Simulation summary

formula; symmetry; theory; field gradient Vzz at As [10²¹ V/m²]; asymmetry η of the gradient at As; quadrupole resonance frequency of ⁷⁵As [MHz]; quadrupole coupling of ⁷⁵As [MHz]
gray arsenic; R-3m; r2SCAN; -6.42; 0.00; 24.1; 48.3